Simulation summary

## Ag1 Y1 (#221), neutral missing Y atom (v$_{\mathrm{Y}}$), 32-atom supercell, Ag-rich conditions
DFT-r2SCAN results
formation enthalpy: 1.5 eV